Computed values

- in-plane Si diffusion at the Ir(111)/TiN(111) coincidence interface (Ti-terminated TiN), coincidence-site match of 16:13 surface cells, θ = 13.9°, TiN strain 0.8%, 0.8%: r²SCAN (remark: this method missed its lab check; an idealized interface; metastable, as the host can rebuild around the defect) energy change on segregation from the lowest-energy site in bulk Ir (negative if energetically favourable) -0.07 eV